Simulation summary

RuLiS3 in R-3, #148 by rVV10 -> reflectance at 589 nm 29.61 %, refractive index at a wavelength of 589 nm 1.940, k (589 nm) 1.543, refractive index at a wavelength of 193 nm 1.642, k (193 nm) 1.121
Hf2Co2Zn in Immm by r²SCAN -> reflectance at 589 nm 56.96 %, refractive index at a wavelength of 193 nm 1.530
Cu2AgAsSe4 in P-42m, #111 by MS-B86bl (remark: doubtful: it relaxed to a cell whose proportions differ from the given one's by over 8%) -> reflectance at 589 nm 39.48 %, refractive index at a wavelength of 589 nm 2.604, k (589 nm) 2.055, refractive index at a wavelength of 193 nm 2.007, k (193 nm) 1.977
In5BAs6 in Pm, #6, under biaxial strain of +1% in the (001) plane by PBEsol -> reflectance at 589 nm 40.01 %, refractive index at a wavelength of 589 nm 3.933, k (589 nm) 1.375, refractive index at a wavelength of 193 nm 0.995, k (193 nm) 2.357
GeCl3 in R-3, #148, P = 2 GPa by evGW0@r²SCAN (remark: doubtful: the result may owe much to the strain of another method's geometry) -> reflectance at 589 nm 7.417 %, refractive index at a wavelength of 589 nm 1.749, refractive index at a wavelength of 193 nm 2.089, k (193 nm) 0.000
CoLiN in Pmn21, #31 by mBEEF -> reflectance at 589 nm 49.46 %, refractive index at a wavelength of 589 nm 3.334, k (589 nm) 2.757, refractive index at a wavelength of 193 nm 1.687, k (193 nm) 1.466
Ti4N5 in I4/m, #87, sheared by +5.4% between the [110] and [001] axes by LAK -> reflectance at 589 nm 38.00 %, refractive index at a wavelength of 589 nm 3.719, k (589 nm) 1.313, refractive index at a wavelength of 193 nm 2.196, k (193 nm) 1.895
LaScAl2O6 in P-3m1, +0.5% uniaxial strain along [11-20] by G0W0+BSE -> reflectance at 589 nm 11.98 %, refractive index at a wavelength of 589 nm 2.059
ZrTi3Bi2P2 in P3m1 by r²SCAN -> reflectance at 589 nm 46.42 %, refractive index at a wavelength of 589 nm 3.353, k (589 nm) 2.467, refractive index at a wavelength of 193 nm 1.451, k (193 nm) 2.198
β′-RuTa, +1% (100) biaxial strain, out-of-plane dimension fixed by PBEsol -> reflectance at 589 nm 51.15 %, refractive index at a wavelength of 589 nm 4.056, k (589 nm) 2.766, refractive index at a wavelength of 193 nm 1.144, k (193 nm) 2.852
WAs2 in C2/m, +2.4% biaxial strain in the (100) plane by SCAN -> reflectance at 589 nm 47.73 %, refractive index at a wavelength of 589 nm 4.600, k (589 nm) 1.961, refractive index at a wavelength of 193 nm 1.942, k (193 nm) 3.145
BaCrV2O8 in P-3m1, on the lattice of BaMoV2O8 by PBEsol -> reflectance at 589 nm 16.53 %, refractive index at a wavelength of 589 nm 2.344, k (589 nm) 0.225, refractive index at a wavelength of 193 nm 1.892, k (193 nm) 0.919
MgPd3Cu2 in P-3m1, +1.5% biaxial strain in the (10-10) plane by AM05 -> reflectance at 589 nm 62.04 %, refractive index at a wavelength of 589 nm 2.251, k (589 nm) 3.627, refractive index at a wavelength of 193 nm 1.089, k (193 nm) 1.313
Ga2Al3N3P2 in R3m by r²SCAN -> reflectance at 589 nm 20.86 %, refractive index at a wavelength of 589 nm 2.678, k (589 nm) 0.088, refractive index at a wavelength of 193 nm 2.444, k (193 nm) 2.191
Mg4Pt2GaPb in P-6m2 by PBEsol -> reflectance at 589 nm 58.38 %, refractive index at a wavelength of 589 nm 3.010, k (589 nm) 3.585, k (193 nm) 2.014
BaSiO3 in P212121, #19, under biaxial strain of -2.4% in the (001) plane by HSE06+BSE -> reflectance at 589 nm 7.866 %, refractive index at a wavelength of 589 nm 1.780 [lab value: unstrained BaSiO3 (P212121): refractive index 1.67]
EuCu2Si2 in I4/mmm, at 16 GPa by PBEsol -> reflectance at 589 nm 44.11 %, refractive index at a wavelength of 589 nm 2.728, k (589 nm) 2.372, refractive index at a wavelength of 193 nm 1.779, k (193 nm) 2.164
MoTaN in P4/nmm, #129, ε = +2% along [001], all other strain components zero by r²SCAN -> reflectance at 589 nm 51.01 %, refractive index at a wavelength of 589 nm 3.619, k (589 nm) 2.866, refractive index at a wavelength of 193 nm 1.511, k (193 nm) 2.620
Y4P3Bi in Pm-3m, #221, P = 1 GPa by SOGGA -> reflectance at 589 nm 37.98 %, refractive index at a wavelength of 589 nm 3.091, k (589 nm) 1.788, refractive index at a wavelength of 193 nm 1.702, k (193 nm) 2.117
CuPt2Sc in P4/mmm, #123 by PBEsol -> reflectance at 589 nm 61.72 %, refractive index at a wavelength of 589 nm 3.855, k (589 nm) 4.088, refractive index at a wavelength of 193 nm 1.139, k (193 nm) 1.984
AlMn4Ti in F-43m, #216 by PBEsol (remark: doubtful: two programs disagree under PBEsol) -> reflectance at 589 nm 64.93 %, k (589 nm) 4.324, k (193 nm) 1.951
CrLa2MgO6 in R-3, #148 by PBEsol -> reflectance at 589 nm 18.83 %, refractive index at a wavelength of 589 nm 2.522, k (589 nm) 0.156, refractive index at a wavelength of 193 nm 2.094, k (193 nm) 1.222
SnCr2Nb6 in Imm2, #44, under biaxial strain of +3% in the (001) plane by rMS-RPBEl -> reflectance at 589 nm 60.41 %, refractive index at a wavelength of 589 nm 3.658, k (589 nm) 3.906, refractive index at a wavelength of 193 nm 1.019, k (193 nm) 2.668
GeSe in I4/mmm, #139 by rev-vdW-DF2 -> reflectance at 589 nm 75.92 %, k (589 nm) 6.705, refractive index at a wavelength of 193 nm 1.171, k (193 nm) 1.254 [lab value: GeSe (Pnma): refractive index 4.25 (at 589 nm)]